Simulation summary

## TiTaPd6 (space group P4/mmm)
r²SCAN results
states at Fermi level with spin-orbit coupling: 0.75 per eV per atom

## Ti₂PtSi₂ (space group No. 12)
r²SCAN results
states at Fermi level with spin-orbit coupling: 0.58 per eV per atom
cohesive energy with spin-orbit coupling: 5.62 eV/atom

## BaCo₂Sn₂ (space group No. 15)
r²SCAN results
states at Fermi level with spin-orbit coupling: 0.46 per eV per atom

## K₃NaOs₂O₉ (space group No. 194)
r²SCAN results
states at Fermi level with spin-orbit coupling: 0.21 per eV per atom
cohesive energy with spin-orbit coupling: 4.53 eV/atom